Simulation summary

r²SCAN+rVV10 predicts that NaMgPdAgSb2 (space group R3m) has a lowest plasma energy E$_p$ over electric-field directions of 4.81 eV, an intermediate-to-maximum principal plasma frequency ratio of 1, a solar absorption efficiency of a flat surface of 38 %, a luminous transmittance in daylight (10 nm film) of 86 %, a quasi-static Q$_{LSPR}$ (−ε$_1$/ε$_2$) at 633 nm of 1.85 and a R(633 nm) of 67 %.